DFT results

Within the study of adsorption in HSE06 (starting from r²SCAN+rVV10's structures), the rhombohedral AgBr₆GdNa₂(101̄1) surface [R3̄] is found to have an adsorption energy of CO by HSE06 of -0.188 eV. The (110) surface of Gd3FeO6 [Cmc21] was studied in the study of adsorption in HSE06 (starting from r²SCAN's structures), where its adsorption energy of CO by HSE06 equals -0.13 eV. Within the study of adsorption in HSE06 (starting from r²SCAN's structures), the (100) surface of Ga3AlSb4 [P-43m] is found to have an adsorption energy of CO by HSE06 of -0.05 eV. The (001) surface of La3Pt2Si3 [Cmcm] was studied in the study of adsorption in HSE06 (starting from r²SCAN's structures), where its adsorption energy of CO by HSE06 equals -2.255 eV. the cubic Os₂ScZr(311) surface [Fm3̄m] was studied in the study of adsorption in HSE06 (starting from r²SCAN's structures), where its adsorption energy of CO by HSE06 equals -3.098 eV. Within the study of adsorption in HSE06 (starting from r²SCAN's structures), the (110) surface of GeSiS4 [I222] (slab: large) is found to have an adsorption energy of CO by HSE06 of -0.01 eV. The (001) surface of Cs2MnCl4 [I4/mmm] was studied in the study of adsorption in HSE06 (starting from r²SCAN's structures), where its adsorption energy of CO by HSE06 equals -0.06 eV. the rhombohedral caesium manganese chloride(101̄1) surface [R3̄m] was studied in the study of adsorption in HSE06 (starting from r²SCAN's structures), where its adsorption energy of CO by HSE06 equals -0.20 eV. The (100) surface of Sr2Bi2Se5 [Pnma] (slab: large) was studied in the study of adsorption in HSE06 (starting from r²SCAN+rVV10's structures), where its adsorption energy of CO by HSE06 equals -0.25 eV. Within the study of adsorption in HSE06 (starting from r²SCAN+rVV10's structures), the rhombohedral AlSSi(0001) surface [R3̄m] is found to have an adsorption energy of CO by HSE06 of 0.01 eV. The (100) surface of CdUF6 [Fm-3m] was studied in the study of adsorption in HSE06 (starting from r²SCAN+rVV10's structures), where its adsorption energy of CO by HSE06 equals -0.26 eV. Within the study of adsorption in HSE06 (starting from r²SCAN's structures), the orthorhombic AgHfPt₂(001) surface [Pmmn] is found to have an adsorption energy of CO by HSE06 of -0.904 eV. the trigonal GeS₇Sb₄(101̄3) surface [P3̄m1] was studied in the study of adsorption in HSE06 (starting from r²SCAN+D4's structures), where its adsorption energy of CO by HSE06 equals -0.02 eV. the orthorhombic GeSe₆Si₂(110) surface [Ibam] (slab: large) was studied in the study of adsorption in HSE06 (starting from r²SCAN+rVV10's structures), where its adsorption energy of CO by HSE06 equals 0.02 eV. the triclinic Ge₃Se₄(011̄) surface [P1̄] (slab: large) was studied in the study of adsorption in HSE06 (starting from r²SCAN+rVV10's structures), where its adsorption energy of CO by HSE06 equals -0.03 eV. Within the study of adsorption in HSE06 (starting from r²SCAN+rVV10's structures), the monoclinic Br₅Li₂Tl(010) surface [Cm] is found to have an adsorption energy of CO by HSE06 of -0.26 eV.